{"compound": "orthorhombic CuSi3P4", "space_group": "Fmm2, No. 42", "method": "r²SCAN", "density of states at the Fermi level [per eV per atom]": 0.19}